Compound & Functional & Remark & E$_m$ of the Ag–vacancy complex on Cu sites, ∥ [1$\bar{1}$0] [eV] & E$_m$ of the Ag–vacancy complex on Cu sites, ∥ [33$\bar{2}$] [eV] \\
\hline
silver diffusion along the Σ11 (113)[1$\bar{1}$0] symmetric tilt grain boundary in face-centered cubic copper & r2SCAN & this method missed its lab check & 0.67 & 1.05 \\